tantalum mononitride (space group P-62m, #189), Cl interstitial, another low site, Cl takes a site of N and pushes that atom out, Cl next to 5 Ta and 6 N, host N displaced off the lattice sites, 0.16 Å from the nearest ideal N site by r²SCAN (remark: not checked against measurements; the small cell strains the interstitial, raising its energy) → energy relative to the most stable r2SCAN site (Cl with 5 Ta and 3 N neighbors, host N displaced off the lattice sites) excluding zero-point energy 0.09 eV
platinum dialuminide (space group Fm-3m, #225), Cl interstitial, another low site, Cl takes a site of Al and pushes that atom out, Cl next to 4 Pt and 4 Al, host Al displaced off the lattice sites, 0.41 Å from the nearest ideal Al site by PBEsol on rescaled r2SCAN geometries (remark: not checked against measurements; a lower, broken-up form of the interstitial isn't counted) → energy relative to the most stable r2SCAN site (Cl with 3 Pt and 4 Al neighbors, host Al displaced off the lattice sites) excluding zero-point energy 0.01 eV